Calculated properties

| Formula | Space group | System | Functional | Remark | Result |
|---|---|---|---|---|---|
| In-Zn-O in the amorphous phase (In:Zn at. ratio 1:3) | - | O atom (bonded to 1 In and 3 Zn; 3.10 Å from the defect) at an O vacancy (charge +2; the missing O was bonded to 2 In and 2 Zn; nearest metals Zn at 1.8 Å, Zn at 2.4 Å, In at 2.6 Å, Zn at 2.6 Å and In at 2.7 Å) | LAK on r2SCAN geometries | such values missed their lab check; a learned potential made the glass | oxygen-17 quadrupolar coupling C_Q -0.89 MHz |
| gas-phase reaction Ru(TMM)(CO)$_2$ + CH$_4$ → RuH(CH$_3$)(TMM)(CO)$_2$ | - | tmm: trimethylenemethane | PW6B95-D3(BJ)//ωB97X-D3(BJ) | the same calculation in ωB97M-V missed its lab check on transition metals' reaction enthalpies; a species has a lower, rearranged form | H(products) − H(reactants) at 298 K 205.5 kJ mol⁻¹ |
| SiClBr⁺ → Cl⁺ + SiBr in the gas phase | - | - | ωB97M-V//ωB97X-D3(BJ) | not checked against measurements | 0 K dissociation energy 8.03 eV |
| a-SiO$_2$ (4.1 OH/nm²) | - | reaction O-H* + Ru(dmbd)(CO)3 → O-Ru(CO)3(dmbd·H)* (Ru(dmbd)(CO)3 = tricarbonyl(2,3-dimethylbutadiene)ruthenium) at a full inhibitor layer of trimethoxy(propyl)silane (bound by Si(nPr)(OMe)3 + H* → SiC5H13O2* + CH4O; 2.8 per nm²), 1.45 nm² cell | rev-vdW-DF2//r2SCAN+rVV10 | not checked against measurements; from a constrained structure, not a true saddle; one patch of a glass that a learned potential made; the slab has a lower form | energy of the transition state with respect to the separated reactants 5.11 eV; E$_a$ from the adsorbed state 5.67 eV |
| B_Ta defect 0.8 Å beneath the Si-terminated (10-12) surface of TaSi$_2$ | - | B relaxes off the site | BEEF-vdW on rescaled rev-vdW-DF2 geometries | the same calculation in rev-vdW-DF2 missed its lab check on pure metals; a host atom moved far off its site; metastable, as the impurity lies lower away from the site | substitutional incorporation energy (B source: gaseous BH$_3$ minus 3/2 H$_2$, Ta sink: crystalline Ta) 2.24 eV |
| beta-Si$_3$N$_4$ (0001) with 6.0 OH and 6.0 NH groups per nm² | - | reaction O-[C3H9Si]* + MoCl5 → O-MoCl4* + [C3H9Si]Cl at a full inhibitor layer of (dimethylamino)trimethylsilane (bound by SiMe3(NMe2) + H* → SiC3H9* + C2H7N; 2.0 per nm²), less one molecule per cell,, 1.50 nm² cell | rev-vdW-DF2//r2SCAN+rVV10 | not checked against measurements; the slab has a lower form | ΔE$_{rxn}$ (separated reactants → adsorbed products) -0.26 eV; ΔE$_r$ for non-interacting reactants going to non-interacting products 0.15 eV |
| bulk solid phase of YF$_3$ | Pnma | etch reaction YF3(s) + HCl(g) → YF2Cl(g) + HF(g) | HSE06-D3(BJ)//r2SCAN+rVV10 | only r2SCAN+rVV10 has a lab check's verdict | net reaction energy per atom removed 4.44 eV |
| the gas-phase dissociative ionization e⁻ + SiH2Me → SiH2⁺ + CH3 + 2 e⁻ | - | - | PBE0-D3(BJ)//ωB97X-D3(BJ) | not checked against measurements | E$_{th}$ (thermochemical, 0 K) 11.86 eV |
| amorphous HfO2 with 6.7 OH per nm² | - | reaction MoCl5 → MoCl4* + Cl* at a full inhibitor layer of ethanol (bound by EtOH + OH* → C2H5O* + H2O; 5.9 per nm²), less one molecule per cell,, 1.19 nm² cell, gas at 10 Pa | transition-state theory on HSE06-D3(BJ)//r2SCAN+rVV10 | not checked against measurements; its electronic state is in doubt; one patch of a glass that a learned potential made; with estimated vibrations | base-10 logarithm of the unimolecular rate constant from the adsorbed state in s⁻¹ at 400 °C -3.5 |
| zinc-blende boron nitride | - | boron–nitrogen divacancy, charge +2, spin 1, about C3v symmetry, nucleus: B with 4 N at 1.56 to 1.57 Å, 3.86 Å from the atom with the most spin, mean of 6 alike | r2SCAN on HSE06 geometries | - | C$_Q$(¹¹B) 0.08 MHz; Voronoi atomic spin population ρ 0.004 electrons |
| surface reaction RhCl* + H* = Rh* + HCl* on the (111) facet of Rh | - | - | harmonic transition-state theory on rev-vdW-DF2 | this method missed its lab check on barriers; only an estimate, as no saddle converged | log10 of the forward rate constant in site⁻¹ s⁻¹ at 200 °C and unit coverages -2.7; log10 of the forward rate constant in site⁻¹ s⁻¹ at 300 °C and unit coverages 0.2; log10 of the forward rate constant in site⁻¹ s⁻¹ at 400 °C and unit coverages 2.3; log10 of the site-normalized backward rate constant in s⁻¹ at unit coverages, 300 °C 11.8 |
| amorphous MoO3 with 4.1 OH per nm² (a model of molybdenum's native oxide) | - | reaction O-H* + MoCl5 → O-MoCl4* + HCl at a full inhibitor layer of aniline (bound by aniline + OH* → C6H6N* + H2O; 2.7 per nm²), less one molecule per cell,, 1.46 nm² cell, gas at 10 Pa | transition-state theory on optB88-vdW//r2SCAN+rVV10 | not checked against measurements; from a constrained structure, not a true saddle; one patch of a glass that a learned potential made; the constraint may raise the top; the separated products may be too high; with estimated vibrations | log10 of the net rate per site in s⁻¹ at 250 °C, ignoring competing reactions 2.9; log10 of the net rate per site in s⁻¹ at 400 °C, ignoring competing reactions 4.0; log10 of the net rate per site in s⁻¹ at 550 °C, ignoring competing reactions 3.8 |
| bcc W(110) / D513 Ni2Al3(11-20) junction | - | listed from the bottom up, matched at 9:2 surface cells, strained by up to 1.6%, each crystal's close-packed rows turned from the last one's by 12° | r2SCAN + Landauer transport | this method missed its lab check on sharp joins of pure metals; an idealized interface | specific resistance 3.12 fΩ m²; mean electron reflection probability for incidence from the lower W 72.1 %; mean interface reflection probability for electrons from the upper Ni$_2$Al$_3$ 62.4 %; conductance per area from the Landauer formula 0.2159 ×10¹⁵ S/m² |
| low-density a-InGaZnO$_4$ (ρ = 4.75 g/cm³) | - | Zn atom (neighbours O at 1.94, 1.96 and 1.98 Å; H at 1.64 Å; nearest metal Zn at 2.85 Å; 1.64 Å from the defect) at interstitial H (charge -1; as H on metal; nearest metals Zn at 1.6 Å, In at 2.1 Å, Zn at 2.1 Å, Ga at 3.0 Å and In at 3.2 Å) | r2SCAN ΔSCF | not checked against measurements; a learned potential made the glass; usually not the lowest form at this charge; without the cell's charged background, about 0.2 eV higher per unit of positive charge | Zn 2p core-level binding energy shift relative to the Zn average in the defect-free film -0.27 eV |
| adsorbed F atom on Si-terminated t-MoSi$_2$(112) | - | - | detailed balance with unit sticking on optB88-vdW//rev-vdW-DF2 | the same calculation in rev-vdW-DF2 missed its lab check on binding energies | log10(k$_d$/s⁻¹) for desorption at 200 °C -44.5; log10(k$_d$/s⁻¹) for desorption at 300 °C -34.2; log10(k$_d$/s⁻¹) for desorption at 400 °C -27.0 |
| Al_2 cluster on H-terminated 4H-SiC(0001) (one H per top-layer Si atom) | - | lowest flat-lying form | r2SCAN+rVV10 | - | min. d(Al–Al), intracluster 2.67 angstrom; distance to the nearest surface H atom 2.10 angstrom; Σq_Bader over the cluster atoms 0.20 e; μ$_{spin}$(cluster), Hirshfeld 1.6 μ_B; adhesion energy relative to the free cluster frozen in its supported geometry (positive = bound) 0.56 eV |
| clean m-ZrO$_2$(-111) | - | etch step CF4(g) → CF3 (on 1 O) + F (on 1 Zr) (CF4 breaking its C-F bond), 1.33 nm² cell | r2SCAN+rVV10 | - | interatomic F-C distance in the activated complex (bond cleaved by the reaction) 1.86 angstrom; ν$_{imag}$ of the transition state (lower bound) 376 cm^-1 |
| isolated system of one neutral nickel atom and one neutral xenon atom | - | lowest electronic state found, spin-unrestricted | scalar-relativistic r2SCAN | - | ⟨S**2⟩ at r = 1.3 Å 0.00; ⟨S**2⟩ at r = 1.4 Å 0.00; ⟨S**2⟩ at r = 1.5 Å 0.00; ⟨S**2⟩ at r = 1.6 Å 0.00; ⟨S**2⟩ at r = 1.8 Å 0.00; ⟨S**2⟩ at r = 2 Å 0.00 |
| breaking of the Zr-O bond in a cluster model of ZrO$_2$, ZrF$_3$-OZr(OH)$_3$, on reaction with HF$_2$⁻ in the aqueous phase | - | 3 further explicit waters, etchant at 1 mol/L, a path on which the metal first binds the new group | r2SCAN-D4/SMD//B3LYP-D4 | this method missed its lab check; the change with temperature is unreliable; the metal has fewer neighbors than in many solids, so may react far more easily than its film; the metal may hold too few waters; ωB97M-V's barriers on metals are below measured ones; forms with a further bridge, which can be much lower, were left out | log10 k (Eyring, per bond, k in s⁻¹, 80 °C, 1 M etchant) 6.0 |
| amorphous Ga-Zn oxide (Ga:Zn = 1:1) | - | O atom (of a hydroxyl; neighbours Ga at 1.87 Å (which has 4 O), Ga at 2.06 Å (5 O); H at 0.972 Å; 0.97 Å from the defect) at interstitial H (charge +1; as a hydroxyl; nearest metals Ga at 2.4 Å, Ga at 2.4 Å, Ga at 2.9 Å, Ga at 3.1 Å and Ga at 3.7 Å) | HSE06 ΔSCF on r2SCAN geometries | a learned potential made the glass; without the cell's charged background, about 0.2 eV higher per unit of positive charge | O 1s core-level binding energy shift relative to the O average in the defect-free film 1.78 eV |
| the aqueous equilibrium [Mn(HO2)(H2O)5]²⁺ ⇌ [Mn(O2)(H2O)4]⁺ + H2O + H⁺ | - | ligand, in any protonation state: peroxide | LC-ωPBE-D3(BJ)/SMD//B3LYP-D4 with no outer waters and a literature proton hydration energy | the same calculation in ωB97M-V/SMD missed its lab check; the method's mean absolute error on like measurements is 4.1 log units; spin-contaminated | pKa value at 25 °C -5.4 |
| the reaction MoO2(NH)Cl* → MoO2(HCl)N* on Mo/N-terminated β-Mo2N(001) | - | - | harmonic transition-state theory on rev-vdW-DF2 | this method missed its lab check on barriers | log10 of the reverse rate coefficient in s⁻¹ at 300 °C 12.0 |
| SiH$_4$ adsorbed on the Ru(0001) surface with 1.9 preadsorbed acetylacetonate ligands per nm² | - | 1.59 nm² cell, acac: acetylacetonate | r2SCAN+rVV10//rev-vdW-DF2 | the same calculation in rev-vdW-DF2 missed its lab check on clean surfaces; an adsorbed state may be short-lived; it may split as it lands | adsorption energy E$_{ads}$ (negative = bound) -0.86 eV |
| wurtzite aluminum nitride | - | Co interstitial defect, in the growth that favours it most, with chemical potentials relative to the elements of 0 eV for Co | r2SCAN with HSE06 band edges | a lower state may be missing; an unsure finite-size correction; not checked against measurements | energy of formation for net charge +3 with the electron chemical potential at the VBM 0.12 eV; energy of formation for net charge +2 with the electron chemical potential at the VBM 0.84 eV |
| aqueous [Fe(C$_2$H$_3$O$_2$)(OH)(H$_2$O)$_4$]⁺ ion | - | octahedral, sextet, ligand bound by 1 carboxyl O; ligand, in any protonation state: acetate | ωB97M-V/SMD//B3LYP-D4 with 12 explicit outer waters | - | net intrinsic atomic orbital charge of the outer-sphere water molecules 0.40 e |
| CaAl$_4$ | I4/mmm, No. 139 | Al-site vacancy, site of multiplicity 4 and symmetry 4mm | PBEsol + dilute-defect thermodynamics with r2SCAN vibrations | the same calculation in r2SCAN missed its lab check on diffusion in compounds | log10 of the equilibrium defect concentration per lattice site at 400 °C in the stoichiometric crystal -4.9; log10 c$_{eq}$ (per lattice site) at 400 °C, Al-rich by 0.2 at.% -5.3; log10 c$_{eq}$ (per lattice site) at 400 °C, Ca-rich by 0.2 at.% -2.7 |
| electron-induced dipolar dissociation of gaseous TeHBr into H⁻ and TeBr⁺ | - | - | CCSD(T)//ωB97X-D3(BJ) | not checked against measurements | E$_{th}$ (thermochemical, 0 K) 10.51 eV |
| N-covered Mo(110) at a coverage of 7.2 N atoms/nm², starting from the clean surface | - | reaction NH3(g) → N(surface) + 3/2 H2(g), 0.84 nm² cell | r2SCAN+rVV10 | this method missed its lab check | average ΔE of reaction over the coverage range from zero to the present coverage -0.92 eV |
| Al$_2$O$_3$/cation-terminated In$_{0.5}$Ga$_{0.5}$As(001) | - | As vacancy (charge +3; 1.9 Å into the In0.5Ga0.5As from the interface; nearest its centre are H at 1.3 Å, In at 2.5 Å and In at 2.9 Å) in a stack | PBEsol on HSE06 geometries | atoms' shifts narrowly missed their lab check; one small model of the interface; the alloy is an ordered stand-in; includes a wider rearrangement of the stack; a bond of the stack has broken | defect-induced ΔE$_B$(As 3d) (initial state, one atom 4.3 Å from the defect center, higher of 2 distinct values there) 0.88 eV; initial-state contribution to the defect-induced Al 2p binding-energy shift of an atom 4.3 Å from the defect's center 0.49 eV; initial-state contribution to the defect-induced As 3d binding-energy shift of an atom 4.4 Å from the defect's center 0.58 eV |
| a single Ag adatom on W(110) | - | - | transition-state theory on PBEsol with r2SCAN+rVV10's prefactor | the same calculation in r2SCAN+rVV10 missed its lab check on barriers | rate constant k$_{hop}$(25 °C) per path, easiest direction 9.4e+07 s⁻¹; rate constant k$_{hop}$(100 °C) per path, easiest direction 5.2e+08 s⁻¹; rate constant k$_{hop}$(250 °C) per path, easiest direction 3.7e+09 s⁻¹; rate constant k$_{hop}$(400 °C) per path, easiest direction 1.1e+10 s⁻¹ |
| free-standing (0001) film of 4 cation layers cut from hexagonal (P-3m1) La2O3 | - | indexed on a 3.9 × 3.9 × 6.1 Å cell, 2×2 cell, with 7 H2O taken up on each face per 53 Å² cell | r2SCAN+rVV10 | not checked against measurements; the film left that phase as it relaxed, and what it became depends on the search; the phase may yet survive in DFT | ⟨d$_M$–O⟩ for surface μ_4-O 2.50 angstrom; average q$_{Bader}$ of surface O bound to 4 cations -1.37 e; mean cation–OH bond distance for 2-fold coordinated OH at the surface 2.55 angstrom; average Bader charge of surface OH bonded to 2 cations -0.74 e; mean cation–OH bond distance for 3-fold coordinated OH at the surface 2.48 angstrom; average Bader charge of surface OH bonded to 3 cations -0.73 e |
| parallel bilayer of CdI2-type CaCl2 on InSe in AbbA BcA stacking | - | sites lettered from the bottom, anions in capitals, strained to a common lattice | r2SCAN+rVV10 | not checked against measurements | perpendicular distance between facing atomic planes of neighbouring layers 3.105 angstrom; electrostatic potential difference (vacuum above minus vacuum below) 111.9 mV; rigid-layer shear mode frequency 17.0 cm^-1; rigid-layer breathing mode frequency 32.7 cm^-1; interlayer charge transfer (electrons moved from the lower to the upper layer) -2.33 ×10¹² cm⁻² |